First-principles data

Within ωB97M-V/SMD//B3LYP-D4 with 12 explicit outer waters, [GeCl2(OH)]- (solvent: water) (trigonal pyramidal, spin multiplicity 1) is found to have a net intrinsic atomic orbital charge of the outer-sphere water molecules of -0.15 e.
Co(C2H2N3)(C2H3N3)(H2O)4⁺ (aq) (octahedral, quartet, ligand bound by 2 ring N, protonated at ring N; ligand, in any protonation state: 1,2,4-triazole) was studied in ωB97M-V/SMD//B3LYP-D4 with 12 explicit outer waters, where its net intrinsic atomic orbital charge of the outer-sphere water molecules equals 0.10 e.
Within ωB97M-V/SMD//B3LYP-D4 with 12 explicit outer waters, La(C2H4NO2)2(H2O)5⁺ (aq) (capped square antiprismatic, singlet, ligand bound by 2 amine N and 2 carboxyl O; ligand, in any protonation state: glycinate) is found to have a net intrinsic atomic orbital charge of the outer-sphere water molecules of 0.02 e.
[TiF2(OH)3(H2O)]²⁻ in aqueous solution (six-coordinate octahedral, total spin 1/2) was studied in ωB97M-V/SMD//B3LYP-D4 with 12 explicit outer waters, where its net intrinsic atomic orbital charge of the outer-sphere water molecules equals -0.61 e.
Within ωB97M-V/SMD//B3LYP-D4 with 12 explicit outer waters, [Ge(H3SiO4)2(OH)3(H2O)]- (solvent: water) (octahedral, singlet, ligand bound by 2 O, protonated at O ×6; ligand, in any protonation state: silicate) is found to have a net intrinsic atomic orbital charge of the outer-sphere water molecules of 0.00 e.